Computed values

Compound; Symmetry; System; Functional; Remark; Calculated band gap [eV]
Cs₂CuAuCl₂Br₄; I4/mmm; (100)-oriented surface, film 14.9 angstroms in thickness; HSEsol; -; 1.60
CaNiPN; P4/nmm; (100)-oriented surface, film 5.4 angstroms in thickness; HSEsol; -; 0.00
BaSrCa₄P₂Sb₂; I4mm; -; PBE0-1/3; -; 3.34
NaBa2O6I; Fm-3m; -; HSE; -; 3.55
CoS₂Cl₂; C2/m; (001)-oriented surface, film 20.9 angstroms in thickness; TM; doubtful: a missing or small moment may come from starting with too little spin, or none; 0.00
Cd₄HgS₄Te; Cm; (010)-oriented surface, film 8.4 angstroms in thickness; LDA; -; 1.47
KLi₂As; R-3m; -; TASK; -; 2.49
Mg₂RhSi; P6₃/mmc; (11-20)-oriented surface, film 10.4 angstroms in thickness; HSE03; -; 0.00
MgCo₅Ga₄; P4/mmm; (110)-oriented surface, film 8.1 angstroms in thickness; HISS; -; 0.00
K₂RbTlCd₂Si₂S₈; P222; -; HSE; -; 3.83
V₂NiSi₂; C2/m; (001)-oriented surface, film 22.8 angstroms in thickness; HSE; -; 0.00
Ca4Cu2S5O; C2/m; -; PBEsol+DMFT; -; 0.31
TaMo₂N₃; P-31m; -; HSEsol; -; 0.00
Cu₄Hg₂Ge₂Te₇S; P1; -; SG4; -; 0.00
NiIn₂; Fddd; (010)-oriented surface, film 9.4 angstroms in thickness; r²SCAN; -; 0.00
La4SbSe2S; Imma; (110) surface, 9.1 Å film; GGA-PBEsol; -; 0.00